DFT results

crystal, symmetry, method, result
Ca2Ni2Sn, "Immm, #71", DFT (r2SCAN), avg. Bader vol. (Ca) 14.4 Å³; avg. Bader vol. (Ni) 21.6 Å³; avg. Bader vol. (Sn) 31.2 Å³
TiPtGa, "P63/mmc, #194", DFT (r2SCAN), bulk resistivity times mean free path along the axis where the product is largest 17.9 ×10⁻¹⁶ Ω m²
Ti3AgN, "Pm-3m, #221", DFT (r2SCAN), "ħω_p (intraband, unscreened) 2.48 eV; lowest volume plasmon energy Ep 13.50 eV; solar absorptance αs (opaque) 46 %; luminous transmittance of a 10 nm thick film 20 %; mean interband ε″ (800–2500 nm) 28"
C8H9BrOS, "P-1, #2", hybrid DFT (HSE06), calculated band gap 4.3 eV